Computed values

Calculations on rutile-type TaO2 (temperature: 1600) with PET-MAD yield a mean linear thermal expansion from 300 K to 1600 K in dynamics under a universal potential of 4.7 10⁻⁶/K and a largest less least expansion among the cell's axes, from 300 K to 1600 K, in dynamics under a universal potential of 27.0 10⁻⁶/K.